Calculated properties

wurtzite GaN (space group P63mc), Mn on Ga's site next to Sn on Ga's site, charge 0, spin 5/2, about C1 symmetry, nucleus: Sn with 4 N at 2.00 to 2.05 Å, part of the defect, 3.24 Å from the atom with the most spin by PBEsol on HSE06 geometries -> net spin on the atom (in its Voronoi cell) 0.018 electrons
4H-silicon carbide, As on the Si site adjacent to Be on the Si site (As_Si–Be_Si), 4H host, defect of charge -1 at the Si site having 4 C atoms between 1.89 and 1.90 Å away by DFT (r2SCAN) -> Bader charge of C (one atom 1.1 Å from the defect's centre) -2.19 e, Bader charge of C (mean over 2 atoms 2.4 Å from the defect's centre) -2.75 e, Bader charge of C (mean over 2 atoms 2.5 Å from the defect's centre) -2.26 e, Bader charge of Si (one atom 2.6 Å from the defect's centre) 2.73 e, Bader charge of C (one atom 3.2 Å from the defect's centre) -2.75 e, Bader charge of C (one atom 3.3 Å from the defect's centre) -2.28 e
amorphous 1:1:2 indium-gallium-zinc oxide, O atom (bonded to 1 In and 2 Zn; 3.90 Å from the defect) at interstitial H (charge +1; as a hydroxyl; nearest metals Ga at 2.5 Å, Zn at 2.6 Å, Ga at 2.7 Å, In at 2.7 Å and In at 2.8 Å) by HSE06 on r2SCAN geometries (remark: such values missed their lab check; a learned potential made the glass; includes a lasting rearrangement of the glass) -> quadrupole coupling C_Q of ¹⁷O 5.51 MHz
gas-phase dissociative electron attachment e⁻ + S(NHMe)(NEtMe) → S(NHMe)⁻ + NEtMe by ωB97M-V//ωB97X-D3(BJ) (remark: not checked against measurements) -> thermochemical threshold energy at 0 K 1.02 eV
amorphous 1:3:6 indium-gallium-zinc oxide, O atom (bonded to 4 Zn; 3.50 Å from the defect) at interstitial H (charge +1; as a hydroxyl; nearest metals Ga at 2.4 Å, Ga at 2.5 Å, Zn at 2.8 Å, In at 3.4 Å and Zn at 3.5 Å) by DFT (r2SCAN) (remark: such values missed their lab check; a learned potential made the glass) -> quadrupole coupling C_Q of ¹⁷O 1.27 MHz, field-gradient asymmetry η 0.47
tantalum (space group No. 229), kink in the [1-11]-directed step bounding the (110) terrace, unreconstructed kinked (17 14 -5) surface with 9.6 Å terraces and a kink every 12.3 Å, mean over Ta sites with CN = 12 (r_cut = 3.41 Å) by DFT (PBEsol) -> outward displacement from the bulk site (normal to the vicinal surface) 0.05 Å, mean change in its bond lengths from the bulk -0.3 %, centre of its occupied d states (relative to the Fermi level) -1.67 eV
beta-silicon nitride (space group No. 176), Si-on-N antisite adjacent to Ti on the Si site (Si_N–Ti_Si), lowest-energy configuration for each charge state by DFT (r2SCAN) (remark: the spin is unsure; the supercell may bias an open shell's anisotropy; not checked against measurements) -> slope of the formation energy with tensile biaxial strain in the (001) plane (charge +2, Fermi level at the valence band top) -167 meV/%, slope of the formation energy with tensile strain under uniaxial stress along [100] (charge +2, Fermi level at the valence band top, minimum over orientations) -115 meV/%, slope of the formation energy with tensile strain under uniaxial stress along [100] (charge +2, Fermi level at the valence band top, maximum over orientations) 65 meV/%
O vacancy in the interfacial region of orthorhombic Hf0.5Zr0.5O2(100) on amorphous Al2O3, d = 5.8 Å from interface 2 into the orthorhombic Hf0.5Zr0.5O2 layer, nearest neighbours 2 Hf, 1 Zr by DFT (r2SCAN) (remark: one site in one model; the same calculation in HSE06 missed its lab check) -> transition level above valence band of orthorhombic Hf0.5Zr0.5O2 (+2/+1) 2.94 eV, transition level above valence band of orthorhombic Hf0.5Zr0.5O2 (+1/0) 3.38 eV
reaction Hf(N(CH3)2)3(Cp)* → Hf(cyclo[CCHCHCHCH])(N(CH3)2)3* + H* on Si-terminated HfSi(210) (axes b < c < a) by harmonic transition-state theory on optB88-vdW//rev-vdW-DF2 (remark: the same calculation in rev-vdW-DF2 missed its lab check on barriers; an adsorbate's ring lies on the surface, and has nearly left its metal) -> log10 of the backward rate constant in s⁻¹ (300 °C, per site at unit coverages) -2.2
OH adsorbed on Rh(211) precovered with 7.5 C per nm², 1.07 nm² cell by rev-vdW-DF2 (remark: this method missed its lab check on clean surfaces; the surface itself rearranges; the search may have missed a lower arrangement of the layer; may include a further rebuilding of the surface) -> formation energy (against H2O(g) and H2(g)) -0.21 eV, change in adsorption energy from the clean surface (positive if weaker) 0.37 eV
hydroxylated monoclinic HfO2(001), with 7.6 bridging OH per nm², surface Hf atom (bonded to 6 O; 1.5 Å below the adsorbate-free surface's top heavy atom) beside the adsorbed product of the step O-H* + (O)2Hf(NEtMe)2* → (O)3Hf(NEtMe)* + HNEtMe (earlier: Hf(NEtMe)4 binds at O-H and loses NEtMe as HNEtMe, then the grafted group loses NEtMe as HNEtMe to another O-H), coverage 0.95 per nm² by PBEsol ΔSCF on r2SCAN+rVV10 geometries (remark: its lab check passed, but had no case like this; the product may have lower forms; less sure for a transition metal in a compound) -> core-level Hf 4f7/2 binding-energy shift (relative to the substrate's own line) -0.42 eV
OH-terminated α-cristobalite SiO2(101) with 4.9 OH nm⁻² as single silanols, reaction Si-O-H* + SiH3(NiPr2) → Si-O-SiH3* + HNiPr2 (next cycle's ligand exchange; following O-H* + SiCl4 → O-SiCl3* + HCl and then O-SiCl3* + H2O → O-SiCl2(OH)* + HCl and then O-SiCl2(OH)* + H2O → O-SiCl(OH)2* + HCl and then O-SiCl(OH)2* + H2O → O-Si(OH)3* + HCl; the grafted Si is bonded to one O of the surface), 1.63 nm² surface cell by r2SCAN+rVV10 (remark: this method missed its lab check on barriers; a higher saddle may lie on the way; a lower path may exist; the saddle covers only part of the step) -> activation barrier (from the adsorbed state) 0.40 eV, transition-state energy (relative to the separated reactants) -0.50 eV, overall barrier (largest rise from any state to a later one, desorption included) 0.40 eV